DFT results

## initially bare TiN(100), then modified (added O: 5.6 per nm²), recoil ejection of TiO2 from the surface, kick along the outward normal to the group TiO2 as a whole with ligands that it shared with its neighbours, which has 2 Ti-N and 2 O-Ti bonds to the surface and whose Ti lies 1.04 Å below the highest atom, 0.71 nm² cell at 0 K, one trajectory after a recoil of 16.89 eV
r2SCAN molecular dynamics results
force pulling the TiO2 back (at 8.41 fs): 7.44 eV/Å
force pulling the TiO2 back (at 17.26 fs): 7.08 eV/Å
force pulling the TiO2 back (at 28.59 fs): 5.06 eV/Å
force pulling the TiO2 back (at 40.54 fs): 3.54 eV/Å
force pulling the TiO2 back (at 56.41 fs): 2.44 eV/Å
force pulling the TiO2 back (at 73.26 fs): 1.83 eV/Å